cubic PdNi3S4 (P-43m) / PBEsol+DMFT / calculated band gap E_g 0.0 eV